Calculated properties

MgLu2GeO6 (space group R3)
functional: DFT (r2SCAN)
mean electron mass: 0.43 electron masses

CaSnSeO6 (space group #149)
functional: DFT (r2SCAN)
mean electron mass: 0.48 electron masses

YNbO4 (space group Cmmm)
functional: DFT (r2SCAN)
mean electron mass: 0.89 electron masses

AgHfVO5 (space group #15)
functional: DFT (LDA)
remark: doubtful
mean electron mass: 1.10 electron masses

CdZn7S7Se (space group #156)
functional: DFT-PBEsol
mean electron mass: 0.15 electron masses

Cd3SbBrCl2 (space group Pm)
functional: PBEsol+D3(BJ)
mean electron mass: 0.15 electron masses

KRbCdSnCl6 (space group #146)
functional: DFT (LDA)
mean electron mass: 0.43 electron masses

Pb2SiO4 (space group #139)
functional: HISS
mean electron mass: 0.32 electron masses

ordered Hg0.125Zn0.875Se (space group #156)
functional: DFT-PBEsol
mean electron mass: 0.06 electron masses

Li2CdGeS2Se2 (space group #5)
functional: optB88-vdW
mean electron mass: 0.20 electron masses

ScIn2N3 (space group #71)
functional: DFT-PBEsol
mean electron mass: 0.13 electron masses

KLu2NbO6 (space group R3)
functional: HSE03+SOC
remark: doubtful
mean electron mass: 3.68 electron masses

MgSnPAs (space group I212121)
functional: rMS-RPBEl
mean electron mass: 0.12 electron masses

AgAlSeTe (space group #9)
functional: DFT (LDA)
mean electron mass: 0.11 electron masses

Ca3MgPAsI2 (space group #6)
functional: hybrid DFT (HSE06)
mean electron mass: 0.43 electron masses

Cd2BeZnS2Se2 (space group #6)
functional: DFT (LDA)
mean electron mass: 0.14 electron masses

Cs2TeCl4IBr (space group I4mm)
functional: mBEEF
mean electron mass: 0.63 electron masses

Sc2InAuO6 (space group #2)
functional: DFT-PBEsol
remark: doubtful: two programs disagree under PBEsol
mean electron mass: 2.31 electron masses

GaSeI (space group P21/m)
functional: rVV10
mean electron mass: 0.37 electron masses

B3N2As (space group R32)
functional: r2SCAN+rVV10
mean electron mass: 0.86 electron masses

ZrGeO4 (space group #65)
functional: GAM
mean electron mass: 0.37 electron masses

CaPbHfZrO6 (space group #8)
functional: DFT-PBEsol
mean electron mass: 0.54 electron masses

Tl2MoO2S2 (space group #15)
functional: DFT (r2SCAN)
mean electron mass: 1.66 electron masses

MgCd4Se5 (space group I-4m2)
functional: MGGAC
mean electron mass: 0.18 electron masses